Simulation summary

PET-OMat-S (machine-learned potential) run on HgTe₂Zn [P6₃mc, hexagonal] finished: elastic constant C44 = 14.68 GPa, Poisson's ratio (Hill average) = 0.315, longitudinal speed of sound in a polycrystal = 2.996 km/s, transverse speed of sound in a polycrystal = 1.557 km/s, elastic Debye temperature = 161.5 K
PET-OMat-S (machine-learned potential) run on Cr₂MoN₂W [P4mm, tetragonal] finished: elastic constant C44 = 109.9 GPa, Poisson's ratio (Hill average) = 0.309, longitudinal speed of sound in a polycrystal = 6.769 km/s, transverse speed of sound in a polycrystal = 3.557 km/s, elastic Debye temperature = 537.7 K
PET-OMAD-S (machine-learned potential) run on HfLi₂MoO₆ [R3, rhombohedral] finished: elastic constant C44 = 69.08 GPa, Poisson's ratio (Hill average) = 0.241, longitudinal speed of sound in a polycrystal = 5.737 km/s, transverse speed of sound in a polycrystal = 3.349 km/s, elastic Debye temperature = 504.5 K
PET-OMAD-S (machine-learned potential) run on CuCsClI [P4/mmm] finished: elastic constant C44 = 3.34 GPa, Poisson's ratio (Hill average) = 0.326
PET-MAD-S 1.6 (machine-learned potential) run on PbPt₅Tl [P4/mmm, tetragonal] finished: elastic constant C44 = 37.42 GPa, Poisson's ratio (Hill average) = 0.384, longitudinal speed of sound in a polycrystal = 3.303 km/s, transverse speed of sound in a polycrystal = 1.432 km/s, elastic Debye temperature = 182.0 K
PET-OMat-S (machine-learned potential) run on FeNi₃Pt₄ [P4mm, tetragonal] finished: elastic constant C44 = 105.8 GPa, Poisson's ratio (Hill average) = 0.276, longitudinal speed of sound in a polycrystal = 4.140 km/s, transverse speed of sound in a polycrystal = 2.304 km/s, elastic Debye temperature = 322.2 K
PET-OMat-S (machine-learned potential) run on GaInRb₂Se₄ [I-42m, tetragonal] finished: elastic constant C44 = 6.65 GPa
PET-MAD-S 1.6 (machine-learned potential) run on tantalum phosphide [I4₁md, tetragonal] finished: elastic constant C44 = 96.98 GPa, Poisson's ratio (Hill average) = 0.256, longitudinal speed of sound in a polycrystal = 5.164 km/s, transverse speed of sound in a polycrystal = 2.958 km/s, elastic Debye temperature = 390.8 K
SevenNet-0 (machine-learned potential) run on nickel metaphosphate [P-31m, trigonal] (remark: not the ground state) finished: elastic constant C44 = 51.88 GPa, Poisson's ratio (Hill average) = 0.291, longitudinal speed of sound in a polycrystal = 8.032 km/s, transverse speed of sound in a polycrystal = 4.357 km/s, elastic Debye temperature = 698.0 K
PET-OMat-S (machine-learned potential) run on lead iron tantalate [P4/mmm, tetragonal] (remark: not the ground state) finished: elastic constant C44 = 64.25 GPa
PET-OMat-S (machine-learned potential) run on NbRu4MoC6 [P-6m2] finished: elastic constant C44 = 97.67 GPa
rigid-ion Morse (force field) run on Sr3SnTiO7 [I4mm] finished: elastic constant C44 = 57.43 GPa, Poisson's ratio (Hill average) = 0.276, longitudinal speed of sound in a polycrystal = 6.348 km/s, transverse speed of sound in a polycrystal = 3.531 km/s, elastic Debye temperature = 488.2 K